Calculated properties

* amorphous form of InGaZnO₄, O atom (bonded to 3 In and 1 Ga; 2.95 Å from the defect) at an O vacancy (charge +2; the missing O was bonded to 2 In, 1 Ga and 1 Zn; nearest metals Ga at 2.2 Å, Zn at 2.4 Å, In at 2.4 Å, In at 3.0 Å and Zn at 3.4 Å): r2SCAN (remark: not checked against measurements; a learned potential made the glass; without the cell's charged background, about 0.2 eV higher per unit of positive charge; with the core hole its sign may differ) initial-state O 1s core-level binding energy shift relative to the O average in the defect-free film 0.04 eV, initial-state O 1s core-level binding energy shift relative to the same atom in the defect-free structure 0.14 eV